tetragonal yttrium gallium nitride YGaN2 in P-4m2, at 7.5 GPa by HSE06 => computed lowest direct bandgap 3.027 eV
Li3As in P63/mmc, +3% uniaxial strain along [0001] by B3LYP => computed lowest direct bandgap 2.889 eV
cubic SrF2 by SCAN => computed lowest direct bandgap 7.609 eV
sphalerite-type CdTe, +1.6% uniaxial strain along [110] by WC => computed lowest direct bandgap 0.562 eV [lab value: unstrained CdTe (F-43m): band gap = 1.45 eV (298 K)]
GeSiC2 in P-6m2 by PBE+D3 => computed lowest direct bandgap 1.670 eV
tetragonal B2NP in P-4m2, +4.5% uniaxial strain along [001], other dimensions held by GW (G₀W₀@LDA) => computed lowest direct bandgap 1.803 eV
2H-SiC in P6_3mc, +4.5% biaxial strain in the (10-10) plane by PBEsol => computed lowest direct bandgap 3.684 eV [lab value: unstrained SiC (3C, F-43m): smallest direct gap = 6.0 eV (298 K)]
scheelite-type CaSeO4, on the lattice of CaMoO4 by HSE06@PBE => computed lowest direct bandgap 5.402 eV